YFe2Si2 [I4/mmm] by r2SCAN -> largest atomic moment 2.60 μB, magnetisation 0.75 T, size of the spin polarisation at Fermi level 14 %, lead of parallel spins over the best other order 37 meV per magnetic atom
F-43m YNiSb(110) on F-43m InSb(110) by r²SCAN+rVV10 with HSE06 band edges -> valence offset (film less substrate) 0.232 eV, conduction offset (film less substrate) 0.544 eV
HfSe₃/MoS₂ vdW heterojunction by r²SCAN+rVV10 -> binding energy 17.3 meV/Å², spacing 3.48 Å, interface dipole -0.0986 eV
P2/c ZnWO4(010) on R-3c AlF3(01-12) by r²SCAN+rVV10 with HSE06 band edges -> valence offset (film less substrate) 2.26 eV, conduction offset (film less substrate) -4.14 eV